| compound | symmetry | system | method | E_ads (H₂O, metal/metalloid ion site) [eV] | E_ads (NH₃, metal/metalloid ion site) [eV] | H₂O adsorption energy minus NH₃ adsorption energy on a metal/metalloid cation [eV] |
|---|---|---|---|---|---|---|
| Fe7CrMo12O48 | P1 | (100) surface | r2SCAN+U | -0.92 | -1.30 | 0.38 |